DFT results

compound & system & method & remark & result \\
\hline
reaction SiH2Cl2* → SiHCl2* + H* on Si-terminated TaSi2(10-12) precovered with 7.9 CH3 per nm² & slab area 1.53 × 10⁻¹⁴ cm² per cell & optB88-vdW//rev-vdW-DF2 & not checked against measurements; the surface itself rearranges; an adsorbed state may be short-lived; it may split as it lands; the layer rearranges into a higher form than its reference, and a lower one may exist; the layer has a lower arrangement that the search missed & reaction energy with each species adsorbed separately -0.22 eV \\
the reaction CH3C(CH2)O* → CH3C(CH)O* + H* on W(110) & - & rev-vdW-DF2 & not checked against measurements & reaction energy with each species adsorbed separately -0.57 eV \\
CH3CH2CH2C(a) → CH3CH2CHC(a) + H(a) on CoSi2(110)-Co/Si & - & r2SCAN+rVV10//rev-vdW-DF2 & not checked against measurements & reaction energy with each species adsorbed separately 0.53 eV \\
fluorine-passivated Si(100)-2×1 surface with one fluorine atom on each dimer atom & etch step ClF(g) → Cl (on the site's own Si) + F (on a further Si and a further Si), with the surface's Si-Si parted (the first reaction of ClF near the Si-Si dimer bond of (*Si)2(*SiF)SiF), simulation box with 1.18 nm² in-plane area & rev-vdW-DF2//r2SCAN+rVV10 & not checked against measurements & energy of reaction (infinitely separated reactants to product) -3.63 eV \\
conversion of surface-bound cyclo[C(CH2)CHCHCHCH] to cyclo[C(CH)CHCHCHCH] by O adatoms, with OH* as co-product, on Ir(100) & - & r2SCAN+rVV10//rev-vdW-DF2 & not checked against measurements & reaction energy with each species adsorbed separately 0.02 eV \\
the reaction CCC* → C2* + C* on Al-terminated D023-ZrAl3(110) & - & optB88-vdW//rev-vdW-DF2 & not checked against measurements & reaction energy with each species adsorbed separately 1.35 eV \\
Si52N56H16 supercell representing Si-rich amorphous SiN:H with 13 at% H & reaction Si-H + HBr → Si-Br + H2 of one molecule with one Si-H bond, minimum encountered when sampling such bonds & r2SCAN on r2SCAN+rVV10 geometries & the same calculation in r2SCAN+rVV10 missed its lab check on reaction energies; the glass is a bond-switching model & reaction energy E_rxn (w.r.t. the isolated molecule and bare glass, by-product outgassed, negative if downhill) -1.12 eV \\
β-Si3N4(0001) with 6.0 NH2 and 6.0 NH per nm² & etch step (*N)2(*NH)Ge(NH2) + HCl(g) → (*N)2(*NH)GeCl + NH3(g) (HCl replacing NH2; Ge in place of the reacting Si atom), 1.50 nm² cell & RPBE//r2SCAN+rVV10 & not checked against measurements & reaction energy from separated reactants to separated products -0.69 eV; reaction energy from separated reactants to adsorbed products -0.71 eV; energy required to desorb the volatile reaction product 0.01 eV \\
formation of Ti(NH2)* and CH3CH(CH3)OH* from Ti(CH3CH(CH3)OH)(NH2)* on TiN(100) terminated by both N and Ti atoms & - & optB88-vdW//rev-vdW-DF2 & this method puts whole depositions too far uphill & reaction energy with each species adsorbed separately 0.29 eV \\
the reaction SiBrCl2* → SiCl2* + Br* on Sc/Si-terminated ScSi(010) (axes c < a < b) & - & optB88-vdW//rev-vdW-DF2 & not checked against measurements & reaction energy with each species adsorbed separately -1.29 eV \\
Cu(P(CH3)3)(ads) → Cu(ads) + P(CH3)3(ads) on θ-CuAl2(101) (Al/Cu-terminated) & - & r2SCAN+rVV10//rev-vdW-DF2 & this method puts whole depositions too far uphill & reaction energy with each species adsorbed separately 0.28 eV \\
surface step CHCCHCHCHCC* + O* → CCCHCHCHCC* + OH* on the (100) face of rhodium & - & rev-vdW-DF2 & not checked against measurements & reaction energy with each species adsorbed separately 0.25 eV \\
hexagonal MoSi2(10-11) surface reaction MoBr4(ad) + H(ad) → MoBr3(ad) + HBr(ad) (Si termination) & - & r2SCAN+rVV10//rev-vdW-DF2 & this method puts whole depositions too far uphill; the surface itself rearranges & reaction energy with each species adsorbed separately 1.27 eV \\
hydroxylated α-Al2O3(0001) with 15.3 bridging OH/nm² & reaction O-H* + O-ZrCl3* → (O)2ZrCl2* + HCl (later ligand exchange; following O-H* + ZrCl4 → O-ZrCl3* + HCl; the grafted Zr is bonded to one O and two OH of the surface), slab model with a 1.37 nm² lateral cell & ωB97M-V//r2SCAN+rVV10 & not checked against measurements & reaction energy to separated products at the most favourable site found 1.56 eV \\
Ge(111), with one Br on each top Ge atom & etch step (*Ge)2GeBr2 + HF(g) → (*Ge)GeBr2F + *GeH (HF breaking the Ge-Ge back bond; once the site has reacted with 1 Br2), 1.25 nm² cell & r2SCAN+rVV10 & not checked against measurements; an adsorbed atom starts beneath the surface; includes the strain of a crowded layer & reaction energy from the separated reactants to the product, at the best site found -0.60 eV \\
dissociation of adsorbed CO into C* and O* on Ni/Si-terminated NiSi(111) precovered with 8.6 CO nm⁻² & slab area 1.16 × 10⁻¹⁴ cm² per cell & r2SCAN+rVV10//rev-vdW-DF2 & not checked against measurements; the layer rearranges into a higher form than its reference, and a lower one may exist; the surface itself rearranges & reaction energy with each species adsorbed separately -1.63 eV \\
glassy GeSe2 & reaction Ge-Se + HBr → Ge-Br + H-Se of one molecule with one Ge-Se bond, representative scissile bond of 2.65 Å, attacked Ge center 3-fold coordinated by Se, departing Se 3-fold by Ge, angled 97° and 105° from that bond & PBE0-D3(BJ) on r2SCAN+rVV10 geometries & the same calculation in r2SCAN+rVV10 missed its lab check on reaction energies; a learned potential made the glass; the attacked bond doesn't fully break & energy of the product minus that of the free molecule plus the empty glass 0.66 eV \\
the reaction CH3CH(CH2)NC(CH3)NC(CH3)CH3* → CH3C(CH3)NC(CH3)NCH(CH2)CH2* + H* on Al-terminated NiAl(100) & - & RPBE//rev-vdW-DF2 & not checked against measurements & reaction energy with each species adsorbed separately -0.39 eV \\
SiCl3F(ads) → SiCl2F(ads) + Cl(ads) on C54-TiSi2(131) (Si/Ti termination, a < b < c) & - & r2SCAN+rVV10//rev-vdW-DF2 & not checked against measurements & reaction energy with each species adsorbed separately -2.32 eV \\
Ru(10-10) whose terrace holds 4.4 F atoms per nm² & etch step *RuF4 + *F → RuF5(g) (the Ru is an adatom, and takes F from the terrace), periodic surface cell, 0.92 nm² in area & rev-vdW-DF2//r2SCAN+rVV10 & not checked against measurements; its electronic state is in doubt; r2SCAN+rVV10's magnetism here may be an artefact & reaction energy to the most stable adsorbed product state found 0.43 eV \\
surface reaction CCHCH2CHCCHCHC_ads → CCHCHCHCCHCHC_ads + H_ads on single-crystal Pt(111) & - & rev-vdW-DF2 & not checked against measurements & reaction energy with each species adsorbed separately 0.18 eV \\
GaF3(01-12) at its fivefold site & ligand transfer F* + GeCl4 → Cl* + GeFCl3, which hands Cl to a top Ga atom (originally bonded to 5 F), 2.01 nm² cell & r2SCAN+rVV10 & not checked against measurements; the ligand ends on another atom & ΔE_rxn from the most strongly bound state found to the separated products 1.27 eV \\
reaction AlH2(iPr-amd)* → AlH(iPr-amd)* + H* on Al/Cu-terminated η2-CuAl(001) (axes b < c < a) & iPr-amd: N,N'-diisopropylacetamidinate & r2SCAN+rVV10//rev-vdW-DF2 & this method puts whole depositions too far uphill & reaction energy with each species adsorbed separately 0.17 eV \\
the reaction Co(tmeda)* + O* → Co(CH3N(CH3)CH2CHN(CH3)CH3)* + OH* on Co(0001) & tmeda: tetramethylethylenediamine & optB88-vdW//rev-vdW-DF2 & this method puts whole depositions too far uphill & reaction energy with each species adsorbed separately 0.79 eV \\